Computed values

compound	symmetry	method	net magnetization [Bohr magnetons per atom]
AlAu$_2$CoO$_4$	#10	DFT (r2SCAN)	0.00